Task: estimate the PBEsol on HSE06 geometries result for an arsenic–vacancy defect pair (As(N)–V(Ga)) in hexagonal GaN (charge -2, spin 1/2, about Cs symmetry, nucleus: Ga with 4 N at 1.87 to 2.00 Å, 3.93 Å from the atom with the most spin, mean of 2 alike).
Answer: ⁶⁹Ga nuclear quadrupole coupling eQV_zz/h -24.2 MHz and Voronoi spin population of the atom 0.003 electrons

Task: estimate the HSE result for a gallium monovacancy (V(Ga)) in monoclinic Ga2O3 (charge -2, spin 1/2, on the Ga site with 4 O at a mean 1.84 Å, about Cs symmetry, nucleus: Ga with 6 O at 1.91 to 2.11 Å, 1.98 Å from the atom with the most spin, mean of 2 alike) (remark: the state is in doubt).
Answer: ⁶⁹Ga nuclear quadrupole coupling eQV_zz/h 11.7 MHz, asymmetry parameter η 0.38, Voronoi spin population of the atom -0.007 electrons, s-orbital spin population in the atom's PAW sphere -0.005 electrons, p-projected spin magnetization within the atom's PAW sphere -0.008 electrons and d-orbital spin population in the atom's PAW sphere 0.001 electrons